Calculated properties

According to r2SCAN, rhombohedral Sc<sub>3</sub>Rh<sub>4</sub>Sn [R-3m] has a Sc–Rh nearest-neighbor distance of 2.74 Å and a Rh–Sn nearest-neighbor distance of 2.79 Å.

According to r2SCAN, cubic Rb₂NaRuF₆ [Fm3̄m, no. 225] has a Ru–F nearest-neighbor distance of 2.00 Å, a Na–F nearest-neighbor distance of 2.25 Å and a Rb–F nearest-neighbor distance of 3.01 Å.

At the r2SCAN level, tetragonal AgCNH<sub>2</sub>S<sub>2</sub> [I-42d] shows a N–H nearest-neighbor distance of 1.02 Å, a C–N nearest-neighbor distance of 1.32 Å, a C–S nearest-neighbor distance of 1.72 Å and an Ag–S nearest-neighbor distance of 2.60 Å.

At the r2SCAN+rVV10 level, trigonal Fr<sub>3</sub>Sn<sub>2</sub>Br<sub>9</sub> [P-3m1] shows a Sn–Br nearest-neighbor distance of 2.65 Å and a Fr–Br nearest-neighbor distance of 3.87 Å.

At the r2SCAN level, NaNbN2 [R-3m] shows a Nb–N nearest-neighbor distance of 2.11 Å and a Na–N nearest-neighbor distance of 2.50 Å.

According to r2SCAN, tetragonal NaCe<sub>4</sub>S<sub>5</sub> [I4/m] has a Ce–S nearest-neighbor distance of 2.89 Å and a Na–S nearest-neighbor distance of 2.90 Å.

At the r2SCAN+U level, Tl2CdCoF6 [P2/m] shows a Co–F nearest-neighbor distance of 2.03 Å, a Cd–F nearest-neighbor distance of 2.15 Å and a Tl–F nearest-neighbor distance of 3.01 Å.

At the r2SCAN level, rhombohedral Sc<sub>3</sub>Rh<sub>4</sub>Bi [R-3m] shows a Sc–Rh nearest-neighbor distance of 2.64 Å and a Rh–Bi nearest-neighbor distance of 2.88 Å.

According to r2SCAN, orthorhombic Hf<sub>3</sub>Ir<sub>2</sub>Si<sub>3</sub> [Cmcm] has a d<sub>NN</sub>(Si–Si) of 2.36 Å, an Ir–Si nearest-neighbor distance of 2.38 Å and a Hf–Si nearest-neighbor distance of 2.70 Å.

According to r2SCAN, Ca4Cu3In [Pmm2] has a d<sub>NN</sub>(Cu–Cu) of 2.49 Å, a Cu–In nearest-neighbor distance of 2.67 Å, a Ca–Cu nearest-neighbor distance of 2.96 Å and a Ca–In nearest-neighbor distance of 3.19 Å.

At the r2SCAN level, tetragonal YbSn [P4/mmm] shows an Yb–Sn nearest-neighbor distance of 3.29 Å.

According to r2SCAN+rVV10, triclinic C<sub>8</sub>H<sub>15</sub>N<sub>3</sub>O<sub>2</sub>S [P-1] has a H–N nearest-neighbor distance of 1.02 Å, a C–H nearest-neighbor distance of 1.08 Å, a C–O nearest-neighbor distance of 1.25 Å, a C–N nearest-neighbor distance of 1.36 Å and a C–S nearest-neighbor distance of 1.69 Å.